Q: What does optB88-vdW//rev-vdW-DF2 give for the splitting of Ru(C2H4)Cl3* into RuCl3* and C2H4* on the RuAl(100) surface with aluminum as the outermost layer (remark: the same calculation in rev-vdW-DF2 missed its lab check; the program warned about an electronic state)?
A: The activation energy from the adsorbed reactant is 1.37 eV.

Q: What does rev-vdW-DF2 give for the dissociation step AlH2(N(CH3)3)(ad) → AlH2(ad) + N(CH3)3(ad) on the Co(0001) slab (remark: this method missed its lab check; only an estimate, as no saddle converged; a reactant or product has no intact minimum; further bonds break past the saddle)?
A: The activation energy from the adsorbed reactant is 1.44 eV.